First-principles data

Formula	Symmetry	Theory	Energy of mixing from BaMgCu2 and BaZnCu2 in the R-3m structure [meV/atom]
Ba3MgZn2Cu6	C2/m	r2SCAN	5.866